thortveitite (Sc2Si2O7) [C2/m], (110) surface, 15.2 Å film; PBEsol; electron affinity 3.14 eV